When Al<sub>2</sub>Se<sub>3</sub> (Cc) is calculated with r2SCAN+rVV10, the formation energy is -1.0 eV/atom. Experimentally, it has a formation enthalpy of -566.9 kJ/mol (monoclinic, 298.15 K).
When Ga<sub>3</sub>Se (R-3m) is calculated with r2SCAN+rVV10, the formation energy is -0.1 eV/atom.
When CuIn<sub>2</sub>AsTe<sub>2</sub> (I-4m2) is calculated with r2SCAN+rVV10, the formation energy is -0.3 eV/atom.
We ran r2SCAN on Mn<sub>3</sub>Sn (Fm-3m) and found that its formation energy is 0.0 eV/atom.
We ran r2SCAN on Zn<sub>2</sub>OS (I-42d) and found that its formation energy is -1.2 eV/atom.
When AgGaTe<sub>2</sub> (I-42d) is calculated with r2SCAN0, the formation energy is -0.4 eV/atom. Experiment gives it a formation enthalpy of -140.2 kJ/mol.
When Mn<sub>3</sub>PaO<sub>6</sub> (P1) is calculated with HSE06, the formation energy is -2.5 eV/atom.
We ran r2SCAN+rVV10 on Hg<sub>3</sub>Te<sub>2</sub>Cl<sub>2</sub> (I2<sub>1</sub>3) and found that its formation energy is -0.6 eV/atom.
When N<sub>2</sub>H<sub>2</sub>O<sub>2</sub> (C2/c) is calculated with rev-vdW-DF2, the formation energy is -0.3 eV/atom. In the lab, it shows a formation enthalpy of -89.5 kJ/mol (solid, 298.15 K, nitroazane).
We ran r2SCAN+rVV10 on CuGa3As2Te2 (P-4m2) and found that its formation energy is -0.4 eV/atom.
We ran r2SCAN on Ti<sub>4</sub>NbC<sub>4</sub> (I4/m) and found that its formation energy is -0.9 eV/atom.
When MoSeS (P-3m1) is calculated with r2SCAN+rVV10, the formation energy is -0.9 eV/atom.
We ran r2SCAN on Fe3Pd4Cu (P4/mmm) and found that its formation energy is -0.1 eV/atom.
When Ti<sub>3</sub>Al<sub>5</sub> (Pmmm) is calculated with r2SCAN, the formation energy is -0.5 eV/atom.
We ran r2SCAN on Sc<sub>3</sub>Se<sub>4</sub> (Cmmm) and found that its formation energy is -2.0 eV/atom.
When Mn<sub>2</sub>Co (Imma) is calculated with r2SCAN, the formation energy is -0.1 eV/atom.
When AcSb (Fm-3m) is calculated with r2SCAN+rVV10, the formation energy is -1.5 eV/atom.
We ran r2SCAN on Pb<sub>2</sub>HfZrO<sub>6</sub> (Cm) and found that its formation energy is -2.7 eV/atom.
When CoCu8 (P-3m1) is calculated with r2SCAN, the formation energy is 0.0 eV/atom.
We ran r2SCAN on Sc<sub>2</sub>Mg<sub>2</sub>Ni (I4/mmm) and found that its formation energy is -0.2 eV/atom.
When ErAgSn (P-62m) is calculated with r2SCAN, the formation energy is -0.6 eV/atom.
We ran r2SCAN on LiScGe (P4/nmm) and found that its formation energy is -0.7 eV/atom.
We ran r2SCAN+rVV10 on ordered In<sub>0.25</sub>Al<sub>0.75</sub>Sb (P-43m) and found that its formation energy is -0.2 eV/atom.
We ran r2SCAN on HfNbInC (P-3m1) and found that its formation energy is -0.7 eV/atom.